Within r2SCAN+rVV10, mercuric iodate [P-3] is found to have a crystallographic density Dx of 7.32 g/cm^3, a ΔE vs. competing phases of 51 meV per atom and a cohesive energy (E_coh) of 2.65 eV per atom.